Computed values

According to r2SCAN, cubic Ti₃TaC₄ (Pm-3m) has a r²SCAN adhesion energy per unit area on copper (001) of 1.90 J/m². At the r2SCAN level, TiBe (Pm-3m) (partner: Cu(001), face: (1 1 0)) shows a r²SCAN adhesion energy per unit area on copper (001) of 3.87 J/m².